DFT results

Tl3AsTeS2 (space group #19) was studied in HSE06+D3, where its V/N equals 27.7 A^3/atom.
Within r2SCAN, ZrCoP (space group #62) is found to have a V/N of 13.8 A^3/atom.
Within r2SCAN, AcRhGe (space group Pnma) is found to have a V/N of 22.1 A^3/atom.
CsCu(OH)2 (space group #14) was studied in r²SCAN+rVV10, where its V/N equals 15.6 A^3/atom.